Calculated properties

| crystal | case | method | Si–O(leaving group) Wiberg bond index | IAO charge on the central Si atom [e] | q_IAO(leaving O) [e] |
|---|---|---|---|---|---|
| the fourth intermediate in the aqueous cleavage of the Si-O bond of SiF3-OGe(OH)3 (a cluster model of SiGe's oxide) by water (helped by H3PO4) | 3 further explicit waters, etchant at 1 mol/L, associative path; at this point: adduct | ωB97M-V/SMD//B3LYP-D4 | 0.68 | 2.01 | -0.97 |